Simulation summary

[r²SCAN] Lu2InGa2N5 (#107): electron band mass = 0.24 m_e
[LDA] CsCl-type strontium telluride (#221), at 3 GPa (remark: doubtful: the gap is so narrow that the bands may be inverted): electron band mass = 0.35 m_e
[PBEsol] BaScCuSe3 (#63), +1.5% uniaxial strain along [100]: electron band mass = 0.69 m_e
[r²SCAN] Al2Se3S2 (#8), +1% uniaxial strain along [010]: electron band mass = 0.67 m_e
[LDA] C14H4Cl6N4 (#2) (remark: doubtful): electron band mass = 4.59 m_e
[rSCAN] InSbF6 (#148), on the lattice of InAsF6: electron band mass = 0.85 m_e
[r²SCAN] ordered Zr0.5Ti0.5PtSi (#160): electron band mass = 0.48 m_e
[r²SCAN] Pb3Ge5Se2Te6 (#8), +0.5% uniaxial strain along [100]: electron band mass = 0.41 m_e